Computed values

cubic Ge in Fd$\bar{3}$m, titanium interstitial at the 90° Shockley partial, Burgers vector 1/6⟨112⟩, line along ⟨110⟩, glide plane (111), core structure: glide set, with the double-period reconstruction, one defect per 16.1 Å of line
functional: DFT (r2SCAN)
shortest bond length of Ti at the dislocation core in the 0 charge state: 2.45 Å
net atomic charge of Ti at the dislocation core from Löwdin population analysis, charge state 0: 0.65 e
separation between the most favourable binding site and the centre of the dislocation core in charge state 0: 1.7 Å
excess Voronoi volume, in the undecorated dislocation core, of the lowest-energy site for defect charge 0: -0.8 %

added Ti atom in a-AlN, charge state +2, ground-state site in each structural model, averaged over models
functional: DFT (r2SCAN)
remark: this method missed its lab check; a learned potential made the glass
nearest-neighbor distance of Ti: 1.87 Å

an extra Ti atom in amorphous SiOₓ with x = 1.5, charge +2, mean over cells' lowest sites
functional: DFT (r2SCAN)
remark: this method missed its lab check; the glass is a bond-switching model
nearest-neighbor distance of Ti: 2.16 Å